DFT results

| formula | space group | case | theory | remark | result |
|---|---|---|---|---|---|
| ScSiGeTaO8 | I-4m2 | - | SevenNet-0+D3(BJ) (machine-learned potential) | - | E_f -2.72 eV/atom |
| Bi₂Sn₂Ca | Cmcm | neutral vacant Sn site (VSn) (site 1 of 2), 30-atom cell | HSE06 | - | density of states within about 0.4 eV of the Fermi energy 0.409 states/eV per atom |
| GaIrRuCr | F-43m | - | BEEF-vdW | not the ground state | density of states within about 0.2 eV of the Fermi energy 0.183 states/eV per atom; ⟨vF⟩ 2.056 10⁵ m/s; spin polarization ratio near the Fermi energy 75.80 %; highest spin moment of any atom 2.130 μ_B |
| YNb3Fe8 | P3m1 | neutral Nb vacancy (next to 12 Fe and 4 Nb), 36-atom cell, from the pure elements | PBEsol | - | E_form 2.78 eV |
| Ca₃SrGe₂S₈ | C2 | - | GLLB-SC | - | reciprocal of the direction-averaged inverse hole effective mass 0.976 m_e |
| Sc3PdCu2Zn3 | P-62m | - | SevenNet-0 (machine-learned potential) | - | arithmetic mean of the Voigt and Reuss shear moduli 21.49 GPa; modulus of elasticity (Hill average) 59.99 GPa; C11 135.5 GPa; C12 87.16 GPa; C13 87.50 GPa; C33 95.17 GPa |
| Zn₅Cu₄Ba₂ | C2/m | - | SevenNet-l3i5 (machine-learned potential) | - | cell volume per atom 21.2 Å³ per atom |
| sodium manganese trichloride | R-3 | - | LDA | - | highest spin moment of any atom 4.303 μ_B |
| InMnLa₃S₇ | P6₃ | - | PBEsol+DMFT | not the ground state | largest local d moment surviving at long times in the paramagnet 4.715 μ_B; maximum short-time (τ = 0) d-shell moment 4.745 μ_B |
| InGa3N4 | I-42m | (100) surface, 4.6 Å film | r²SCAN | - | surface energy σ 2.32 J m-2 |
| BeZn2Te3 | P3m1 | (11-20) surface, 4.2 Å film | HSE06 | - | electron affinity 2.66 eV |
| TaNbW6 | P4/mmm | neutral Ta vacancy, 32-atom cell | PBEsol | - | density of states within about 0.4 eV of the Fermi energy 0.551 states/eV per atom |
| ordered Sn₀.₂₅Si₀.₂₅Ge₀.₅ | Amm2 | Sb substituting for Si (SbSi), 1 in 8 | LDA | doubtful: it includes the strain energy of another functional's geometry | energy of substitution 0.48 eV |
| Ga₂In₂Se₃S | Fmm2 | - | PBEsol | - | E_f -0.48 eV/atom |
| AlHf₂B₆(10-10) surface | P6/mmm | 9.2 Å film | r²SCAN | - | ⟨dNN⟩ 1.967 Å; slab thickness d between the centres of the outermost atoms 7.856 Å; shortest interatomic distance 1.680 Å |
| zinc tungstate | P2/c | Sn substituting for W (SnW), 1 in 4 | r²SCAN+rVV10 | - | cell spin magnetic moment 2 μ_B; highest spin moment of any atom 0.711 μ_B |
| SnIr₂U₂(100) surface | P4/mbm | 11.4 Å film | r²SCAN | doubtful | vacuum work function 3.11 eV |
| CuAg₄ | P4/mmm | - | r²SCAN+rVV10 | - | density of states within about 0.2 eV of the Fermi energy 0.267 states/eV per atom |
| Pt₂SnTiS₈ | P3m1 | neutral interstitial Sn (Snᵢ), 36-atom cell | r²SCAN+rVV10 | doubtful: the moment doesn't fit the electron count, so bands are partly filled on this k-mesh | cell spin magnetic moment 1.625 μ_B; highest spin moment of any atom 0.457 μ_B |
| InAu₂Lu₂(100) surface | P4/mbm | 11.6 Å film | HISS | doubtful: it includes the strain energy of another functional's geometry | surface energy σ 1.45 J m-2 |
| SnSi4CGe4 | I-4m2 | P substituting for C, 1 in 5 | HSE06 | - | energy of substitution -3.30 eV |
| Pb2SnSe2Te | P3m1 | Bi substituting for Sn, 1 in 4 | PBEsol | - | energy of substitution 0.58 eV |
| In2Ga2P3As | Pm | Pb substituting for In (site 1 of 4), 1 in 8 | HSE06 | doubtful | cell spin magnetic moment 0.000 μ_B; highest spin moment of any atom 0.000 μ_B |
| Sn₃AuSr₃ | P-1 | - | PBEsol | - | density of states within about 0.4 eV of the Fermi energy 0.338 states/eV per atom |
| Y4CuIn | P21/m | (010) surface, 13.9 Å film | LDA | - | vacuum work function 2.19 eV |
| AuPd₅(100) surface | C2/m | 11.3 Å film | r²SCAN | - | vacuum work function 5.29 eV |
| Al₅Ni₂Co₅ | C2 | neutral antisite Co on the Ni sublattice (CoNi), 36-atom cell, from the pure elements | PET-OMat-S (machine-learned potential) | - | E_form 0.23 eV |
| CaWO4 | I41/amd | (100) surface, 11.0 Å film | HISS | - | theoretical direct band gap 6.847 eV |
| Ge₃Se₂S | Amm2 | - | LDA | - | density of states within about 0.4 eV of the Fermi energy 0.107 states/eV per atom |
| Nb2Co3Al | P63/mmc | (10-10) surface, 8.4 Å film | HSE06 | - | vacuum work function 4.29 eV |
| Ga₅ZnSc | P4/mmm | neutral interstitial Ga (Gaᵢ), 28-atom cell | PBEsol | - | density of states within about 0.4 eV of the Fermi energy 0.366 states/eV per atom |
| NiBaO₂ | P3₁21 | - | r²SCAN | - | E_f -1.94 eV/atom |